First-principles data

formula & system & method & remark & nuclear quadrupole coupling constant C_Q of ⁷¹Ga [MHz] \\
\hline
amorphous ternary oxide containing gallium and zinc in a mole ratio of 1 to 2 & Ga atom (bonded to 4 O; 3.60 Å from the defect) at an O vacancy with one H 2.4 Å away (charge -1; as H on metal; the missing O was bonded to 1 Ga and 3 Zn; the metals nearest to the vacant site are Zn at 1.6 Å, Ga at 1.8 Å, Zn at 2.0 Å, Zn at 2.5 Å and Zn at 3.5 Å) & HSE06 on r2SCAN geometries & such values missed their lab check; a learned potential made the glass; metals trap two of the electrons, and in HSE06 such forms are almost never as stable as charge +1 & 13.0 \\